Simulation summary

HISS predicts that α-NiMoO4 (+1.6% biaxial strain in the (001) plane) has a net magnetic moment μ of 0.33 μB per atom. LDA gives MoMnGe [P-62m] a net magnetic moment μ of 0.48 μB per atom. r²SCAN-L gives CrAl [Pm-3m] a net magnetic moment μ of 0.00 μB per atom. AM05 gives BaSrScFeO6 [F-43m] (on the lattice of BaSrScTiO6) a net magnetic moment μ of 0.30 μB per atom. vdW-DF-cx predicts that Na2MnTeO6 [R3] (spins ferromagnetic) has a net magnetic moment μ of 0.30 μB per atom. LDA gives UCo2 [Fd-3m] a net magnetic moment μ of 0.00 μB per atom. BEEF-vdW gives Co3NiGa2 [P-3m1] (on the lattice of Rh3NiGa2) a net magnetic moment μ of 0.59 μB per atom. mBEEF gives LaMn2GeSi [I4mm] (spins alternating (110) planes) a net magnetic moment μ of 0.00 μB per atom.